Calculated properties

Compound & Space group & Theory & Formation energy per atom [eV per atom] & lab value \\
\hline
SnCdAg$_{2}$S$_{4}$ & #40 & SevenNet-l3i5 (machine-learned potential) & -0.36 & SnCdAg2S4 (phase not stated): formation enthalpy -383.3 kJ/mol (298 K) \\
D03 Fe3Ga & Fm-3m & DFT-PBEsol & -0.13 & - \\